{"compound": "Tl2EuCl8", "space_group": "P2/c", "method": "r²SCAN+rVV10", "⟨V_Bader⟩(Tl) [Å^3]": 18.9, "⟨V_Bader⟩(Eu) [Å^3]": 18.8, "⟨V_Bader⟩(Cl) [Å^3]": 29.7}